{"compound": "amorphous HfO2 with 6.7 OH per nm², carrying the product of O-H* + MoO2Br2 → O-MoO2Br* + HBr", "system": "H2 adsorbed, 1.19 nm² cell, gas at 10 Pa", "method": "transition-state theory on ωB97M-V//r²SCAN+rVV10", "remark": "not checked against measurements; one patch of a glass that a learned potential made", "base-10 logarithm of the equilibrium fractional coverage of the intact adsorbate at 250 °C, without reactions": -7.2}